Simulation summary

Compound  Space group  Case  experimental value  Theory  Remark  E$_{surf}$ [J m⁻²]
zinc-blende InP  F-43m  (110) surface, 10.5 Å film  surface energy 0.86 J/m² (single crystal, (110) face, indentation bend fracture)  revTPSS  doubtful: it includes the strain energy of another functional's geometry  0.6
monoclinic VMoGe$_{4}$(010) surface  No. 11  5.2 Å film  -  r²SCAN  doubtful: it includes the strain energy of another functional's geometry  1.7
hexagonal AgRhO$_{2}$(10$\bar{1}$0) surface  No. 194  5.3 Å film  -  GGA-PBEsol  -  1.1
cubic molybdenum monocarbide(110) surface  No. 216  11.5 Å film  -  GGA-PBE  doubtful: it includes the strain energy of another functional's geometry  1.8
orthorhombic FeCoB$_{2}$(010) surface  No. 26  7.8 Å film  -  GGA-PBEsol  -  3.5
tetragonal Ti$_{3}$CN$_{2}$(001) surface  No. 139  12.7 Å film  -  LDA  doubtful: it includes the strain energy of another functional's geometry  1.6
orthorhombic Si$_{2}$CGe(100) surface  No. 31  8.2 Å film  -  PET-MAD-S 1.6 (machine-learned potential)  -  0.7
orthorhombic IrPdSi$_{2}$(100) surface  No. 31  3.5 Å film  -  LDA  doubtful: it includes the strain energy of another functional's geometry  1.9